Simulation summary

1. silicon (001) (clean, 2x1 reconstruction), band of the wag of GeH2 bonded to Ge (mixed with the wag of H bonded to Ge and Si; the higher in wavenumber of 2 such; one mode per cell) at the reacting site after the step Ge2H6(g) → Ge2H5* + H* (at the two atoms of one dimer (bare Ge and bare Ge)), 2.4 nm² cell: PBEsol (remark: not checked against measurements; the product may have lower forms) out-of-plane IR intensity per cell 18 km/mol
2. bare α-Al2O3(0001), band of the rock of CH3 bonded to Si (the lower in wavenumber of 2 such; one mode per cell) at the reacting site after the step SiMe2(NMe2)2 → SiMe2(NMe2)* + NMe2*, 1.4 nm² cell: r2SCAN+rVV10 (remark: not checked against measurements; other bonds also changed, which the equation doesn't show; the product may have lower forms) out-of-plane IR intensity per cell 0.5 km/mol